Simulation summary

## ordered GeS0.5Se0.5 (#11), 2D sheet, 4 layers
rVV10 results
energy of cleavage: 0.57 J m⁻²

## Ga2InAlO6 (Cm)
MACE-MPA-0 (machine-learned potential) results
formation enthalpy: -2.20 eV atom⁻¹

## Si2CGe (#156), B_C (site 2 of 2), 1 in 8
DFT-LDA results
density of states within about 0.4 eV of the Fermi energy: 0.110 states/eV per atom

## TiSiO4 (Cmmm)
DFT (PBE) results
CBM effective mass: 0.83 m_0

## ScGeSbTe4 (R3m), Hg substituting for Sb, 1 in 4
r2SCAN meta-GGA results
remark: doubtful: it includes the strain energy of another functional's geometry
substitution energy: -0.19 eV

## SrHfRu2Ge2 (#31), (1 0 0) slab, 8.8 Å film
DFT (PBE) results
mean nearest-neighbour (NN) spacing: 2.551 angstrom
height difference between the highest and lowest nuclei in the film: 7.623 angstrom
smallest interatomic separation: 2.415 angstrom

## ordered InAs0.5Sb0.5 (#166), (11-20) slab, 8.3 Å film
MACE-MPA-0 (machine-learned potential) results
surface formation energy: 0.31 J m⁻²

## Ca6PBiCl6 (P4/mmm)
HSE06@PBE results
calculated maximum gap around the Fermi energy: 2.746 eV
calculated HOMO-LUMO energy gap ΔE_HL: 2.746 eV

## ordered AlAs0.125P0.375Sb0.5 (#119)
r2SCAN+D3(BJ) results
mean atomic volume: 24.7 Å^3/atom

## ZnBi2Te4 (R-3m), sheet, 1 layer
PW91 results
VBM depth below vacuum: 5.06 eV

## SnSi2Ge3 (I-4m2), (100) surface, 8.2 Å film, hydrogen-capped
DFT (PBE) results
surface energy referenced to the bulk and molecular H2: 0.263 J m⁻²

## ordered Si0.5Ge0.5 (#156), (11-20) slab, 5.9 Å film, hydrogen-capped
HSE06@PBE results
VBM depth below vacuum: 5.10 eV